Simulation summary

According to r²SCAN, CCr3Ta3 (Fd-3m) has an enthalpy of formation of -0.21 eV/atom.
According to r²SCAN+rVV10, I10NiY6 (P-1) has a C24 of -1.4 GPa, a C25 of -1.3 GPa, a C26 of -4.6 GPa, a C34 of -5.4 GPa, a C35 of -3.1 GPa and a C36 of 0.0 GPa.
At the r²SCAN level, AlPd5Ta (P4/mmm) shows a 5d orbital population per Ta atom (occupied states) of 3.6, an occupied Ta 5d band centre relative to EF of -3.94 eV, a 4d orbital population per Pd atom (occupied states) of 9.3, an occupied Pd 4d band centre relative to EF of -4.14 eV, a 3p orbital population per Al atom (occupied states) of 2.2 and an occupied Al 3p band centre relative to EF of -3.89 eV.
At the r²SCAN level, YAu4Zn2Al (R-3m) shows an ε′(633 nm) of -12 and an imaginary part of the dielectric function at 633 nm of 15.
According to r²SCAN+rVV10, CuAu-type CuInTe2 has an ab-plane effective electron mass of 0.11 m₀ and a c-axis electron effective mass of 0.12 m₀. In experiments on CuInTe2 (I-42d), the electron mass is 0.16 m_e (single crystal, density-of-states, from transport analysis, carrier concentration and mobility) and the electron mass is 0.155 m_e (density-of-states, n-type, carrier concentration vs temperature).
At the r²SCAN level, EuAuP (P63/mmc) shows an absorptive part ε2 of the interband dielectric function averaged from 800 to 2500 nm of 15.
According to r²SCAN+rVV10, PoS6Sn2 (P-31m) has a magnitude of the S quadrupole coupling constant of 7.70 MHz and a frequency of the uppermost S NQR line of 3.99 MHz.
At the r²SCAN level, C3Cu3Mo4Sc2 (C2/c) shows a density of states at the Fermi level of 0.50 per eV per atom.